Computed values

Q: What does ωB97X-D3(BJ) give for an intermediate of the gas-phase reaction Mo(N(CH3)2)4 + Si(NH2)4 → Mo(N(CH3)2)3(NH2) + Si(NH2)3(N(CH3)2) (singlet, with both the old and the new bonds; second reactant: a molecular model of an amino group; surface modeled: silicon nitride) (remark: spin-contaminated)?
A: The Si-N bond distance (bond that forms during the reaction) is 1.99 Å and the Si-N Mayer bond order (bond formed by the reaction) is 0.71.

Q: What does B3LYP-D4/C-PCM give for TS3 for Si–N cleavage in Si(NHSiH$_3$)(NH$_2$)$_2$-NHSiH$_3$ (Si3N4 cluster model) by H$_2$F$_3$⁻ in water (3 further explicit waters, etchant at 1 mol/L, associative path; at this point: Si-F forms)?
A: The Si–N distance to the leaving group is 1.758 Å, the magnitude of the unstable-mode frequency is 106 cm-1, the d(Si–F) of the forming bond is 2.604 Å and the angle between the forming bond and the leaving-group bond is 163 degrees.